Q: What does r²SCAN give for an O atom (bonded to 2 In and 1 Ga; 3.66 Å from the defect) at an O vacancy holding two H (charge +2; as one H on metal and a hydroxyl; the missing O was bonded to 2 Ga and 1 Zn; nearest metals Ga at 1.9 Å, Ga at 1.9 Å, Zn at 2.6 Å, In at 3.6 Å and Ga at 3.8 Å) in a-InGaZnO4 at a low density of 5.24 g/cm³ (remark: not checked against measurements; a learned potential made the glass; without the cell's charged background, about 0.2 eV higher per unit of positive charge; with the core hole its sign may differ)?
A: The initial-state oxygen 1s core-electron binding energy minus its mean value in the film without defects is -0.10 eV and the O 1s binding energy shift in the initial-state approximation, relative to the same atom without the defect is -0.08 eV.

Task: estimate the transition-state theory on ωB97M-V//PBE0-D3(BJ) result for the gas-phase reaction B(OMe)3 → BH(OMe)2 + HCHO (remark: not checked against measurements).
Answer: log10 k∞ (s⁻¹) at 200 °C -21.0, log10 k∞ (s⁻¹) at 300 °C -14.9 and log10 k∞ (s⁻¹) at 400 °C -10.6

Task: estimate the r²SCAN result for vacancy-mediated tin diffusion on the titanium sublattice in C54 TiSi2 (space group Fddd) (path: the lowest for long-range travel along one line) (remark: not checked against measurements).
Answer: migration energy barrier 4.08 eV

Task: estimate the optB88-vdW//rev-vdW-DF2 result for CH3CH2CH2CH3* dissociation to CH3CH2CH2CH2* + H* at the (10-11) surface of ruthenium (remark: the same calculation in rev-vdW-DF2 missed its lab check).
Answer: forward barrier E_a,fwd, referenced to the adsorbed reactant 0.62 eV and transition-state energy relative to the gas-phase reactant -0.04 eV

Task: estimate the r2SCAN+rVV10//rev-vdW-DF2 result for CHOH adsorbed on Ir(111) (remark: the same calculation in rev-vdW-DF2 missed its lab check).
Answer: formation energy relative to CH4(g), H2O(g) and H2(g) 0.97 eV

Q: What does DD-PBE0 + transition-state theory with r2SCAN prefactors give for O-vacancy defect in an a-In-Zn-O film composition of In:Zn = 1:1 (atomic) (162-atom sample no. 3) (remark: a learned potential made the glass; not checked against measurements)?
A: The activation energy for defect diffusion (charge +2, 100–400 °C) is 0.89 eV and the log10 of the diffusion prefactor in cm²/s (charge +2, 100 to 400 °C) is -3.4.

Q: What does r2SCAN-D4//PBE0-D3(BJ) give for the gas-phase reaction La(OMe)3 + H2O → La(OH)(OMe)2 + MeOH (remark: not checked against measurements)?
A: The enthalpy of reaction at 298 K is 7.4 kJ mol⁻¹.

Task: estimate the r2SCAN molecular dynamics result for one impact of a neutral 25 eV Ar atom on adsorbate-free Mo(110) (incident along the normal, aimed at a point 0.1 Å from the middle of the widest gap between the top atoms, on a line that passes 1.56 Å from Mo at the top and 1.72 Å from Mo at the top, slab at 0 K, depths below the host's highest atom, negative above it) (remark: one trajectory, not a mean).
Answer: potential energy change at 489.8 fs 7.79 eV